- LaNiAu2 (space group Cmcm), (110) face, 11.5 Å thick film: GGA-PBEsol work function φ 4.47 eV
- WZnAl2 (space group I-4m2), (100) face, 3.7 Å thick film: r2SCAN+D3(BJ) work function φ 4.03 eV
- Ba2Cu3BiO6 (space group P4/mmm), (101) face, 11.0 Å thick film: TM work function φ 3.39 eV
- SrCuZn3 (space group Cmcm), (100) face, 12.0 Å thick film: HSEsol work function φ 3.50 eV
- La6Sn3O2 (space group I4/mmm), (101) face, 4.8 Å thick film: BEEF-vdW work function φ 2.64 eV
- Os2B3 (space group P63/mmc), (10-10) surface, 5.1 Å film: r2SCAN+SOC work function φ 5.20 eV
- Sc2ZrGa2 (space group P4/mbm), (100) surface, 11.4 Å film: r2SCAN+SOC work function φ 3.61 eV
- TiNb7 (space group I4/mmm), (100) face, 4.6 Å thick film: GGA-PBEsol work function φ 4.51 eV
- Mg4AlSn (space group P4/mmm), (101) surface, 15.4 Å film: r²SCAN work function φ 3.68 eV
- RuIr2Co (space group Cm), (010) face, 4.0 Å thick film: GGA-PBEsol work function φ 4.85 eV
- La3Al4Ge2 (space group C2/m), (010) face, 4.3 Å thick film: HSE work function φ 3.07 eV
- La3RuIn (space group P63/mmc), (10-10) face, 13.0 Å thick film: GGA-PBEsol work function φ 2.98 eV
- Hf6InN (space group R-3), (11-20) face, 4.2 Å thick film: GGA-PBEsol work function φ 3.60 eV
- BaAg4Sb2 (space group P42/mnm), (100) face, 8.5 Å thick film: GGA-PBEsol (remark: doubtful) work function φ 4.22 eV
- Hf4NbC5 (space group I4/m), (100) face, 3.6 Å thick film: r²SCAN work function φ 3.82 eV
- BaCoSi2, (100)-oriented slab, film thickness ~10 Å, plane indexed on the ordered lattice: r²SCAN work function φ 2.89 eV
- Pd4AuSn (space group C2/m), (100) face, 4.2 Å thick film: r2SCAN+SOC work function φ 4.53 eV
- Ti2ZrMoSe8, sheet: r2SCAN+D3(BJ)-ATM work function φ 5.59 eV
- Ti5Fe4Rh (space group P4/mmm), (110) face, 8.3 Å thick film: GGA-PBEsol work function φ 4.53 eV
- Ba3Ag2Zn4 (space group C2/m), (001) face, 8.9 Å thick film: GGA-PBEsol work function φ 2.83 eV
- LuMn2Ge2 (space group I4/mmm), (100) face, 3.8 Å thick film: r²SCAN (remark: doubtful) work function φ 4.19 eV
- Ba5Ca (space group P-62m), (10-10) surface, 12.8 Å film: HSE (remark: doubtful: the cells may differ in a second way, such as a distortion that only some of them made, so their differences needn't come from the stated change) work function φ 2.31 eV
- Hf2TiN (space group Immm), (010) surface, 8.1 Å film: GGA-PBEsol work function φ 3.48 eV
- LaZnSi (space group P63/mmc), (11-20) surface, 8.3 Å film: r²SCAN work function φ 3.46 eV
- V2Ru2Ga (space group Cmcm), (001) face, 8.3 Å thick film: GGA-PBEsol work function φ 4.86 eV
- Zr3In2Al (space group P4/mmm), (110) face, 4.4 Å thick film: r²SCAN work function φ 3.75 eV
- ScFeAl2 (space group P4/mmm), (110) face, 8.3 Å thick film: rMS-RPBEl work function φ 3.63 eV
- Ba4Ag2O (space group P21/m), (010) face, 11.7 Å thick film: HSE work function φ 2.31 eV
- AgIn5 (space group Cmmm), (010) face, 6.5 Å thick film: r2SCAN+D3(BJ) (remark: doubtful) work function φ 4.34 eV
- Fe5Sn (space group C2/m), (010) surface, 8.2 Å film: GGA-PBEsol work function φ 4.67 eV
- ordered LaAs0.5Sb0.5 (space group P4/mmm), (110) face, 15.7 Å thick film: r2SCAN+D3(BJ)-ATM work function φ 3.93 eV
- Ti2FeAl3 (space group P63/mmc), (10-10) face, 13.1 Å thick film: HSE (remark: doubtful) work function φ 4.00 eV